Crystal	Space group	Theory	Energy gain ΔE of the spin-spiral (SS) state vs. the lowest collinear state [meV per magnetic atom]	Twist rate of the spin spiral [° per nm]	Deviation from collinearity of the nearest mutually rotated spins in the spin spiral [degrees]	Relative reduction in the energy cost of a spin twist due to competing magnetic couplings [%]
VS	Pmmn	r²SCAN+rVV10	0.0	0	0.00	25